Formula; Case; Functional; Remark; C-H distance in the transition state (breaking bond) [Å]; Magnitude of the transition state's imaginary frequency (rigid slab) [cm-1]; Net Bader charge on the adsorbate in the transition state [e]; Zero-point correction to the forward barrier [eV]
the reaction CH3CH(CH3)OH* → CH3CH(CH2)OH* + H* on Ru(0001) precovered with 4.9 C2H5 per nm²; 1.02 nm² cell; rev-vdW-DF2; "the layer has a lower arrangement that the search missed; the search may have missed a lower arrangement of the layer"; 1.53; 911; -0.17; -0.15
surface reaction CH3CH(CH3)OH* → CH3C(CH3)OH* + H* over Ir(111) at a Me-amd coverage of 2.5 per nm²; 1.61 nm² cell, Me-amd: N,N'-dimethylacetamidinate; rev-vdW-DF2; -; 1.61; 808; -0.01; -0.16
the reaction C2H5* → C2H4* + H* on Rh(100); -; rev-vdW-DF2; -; 1.34; 310; -0.03; -0.08